TiTa2Al9 in C2/m; PBEsol; mean distance from Ta to its 12 nearest neighbours 2.815 Å